Computed values

## Mn₂O₃ (R3̄, rhombohedral), under biaxial strain of -1% in the (0001) plane
r²SCAN results
calculated band gap E_g: 0.00 eV
expt.: unstrained Mn2O3 (ζ, perovskite, P-1): band gap 0.45 eV (direct)

## GaAl₅P₆ (P31m, trigonal), +1% strain along [112̄0], no Poisson relaxation
AM05 results
calculated band gap E_g: 1.63 eV

## HfZrN₂ (C2/m, monoclinic), under biaxial strain of +1% in the (001) plane
r²SCAN results
calculated band gap E_g: 0.00 eV

## Sr₂ScBiSn₂O₉ (Cmmm, orthorhombic)
HSE06 results
calculated band gap E_g: 3.42 eV

## CSe₂ (Pbcn, orthorhombic)
rVV10 results
calculated band gap E_g: 1.70 eV

## In₂SnSe (Pmn2₁, orthorhombic)
HSE06 results
calculated band gap E_g: 0.00 eV

## MoCo₃ (I4/mmm, tetragonal), keeping the MoPt₃ lattice
PBEsol+DMFT results
calculated band gap E_g: 0.00 eV

## HgPbF₆ (R3̄, rhombohedral), keeping the HgRhF₆ lattice
GW (G0W0@HSE06) results
calculated band gap E_g: 4.56 eV

## Cu2ZnSiS4 (Pmn21), +1.5% uniaxial strain along [001], other dimensions held
PBEsol results
calculated band gap E_g: 1.30 eV
expt.: unstrained Cu2ZnSiS4 (wurtz-stannite, Pmn21): band gap 2.97 eV (300 K, indirect)

## NiCu4Ag2In2 (C2/m)
HSE06 results
calculated band gap E_g: 0.00 eV

## Rb₂SrSn₂S₄ (C2/m, monoclinic), under biaxial strain of +2% in the (001) plane
r2SCAN+rVV10 results
calculated band gap E_g: 1.06 eV

## Hf₄ZrSe₅Te₅ (P3m1, trigonal)
HSE06 results
calculated band gap E_g: 0.00 eV